First-principles data

compound, system, functional, remark, "core-level Al 2p3/2 binding energy (from the vacuum level of the adsorbate-free surface, calibrated to one measured line) [eV]"
bare α-Al2O3(0001), "surface Al atom (bonded to 3 O, and to P of the adsorbate; 0.2 Å above the adsorbate-free surface's top heavy atom) beside intact adsorbed PCl3, coverage 0.73 per nm²", r2SCAN ΔSCF on r2SCAN+rVV10 geometries, "its lab check passed, but had no case like this; its calibration, in a metal, may not carry over; at best metastable, as a reacted form is lower", 78.43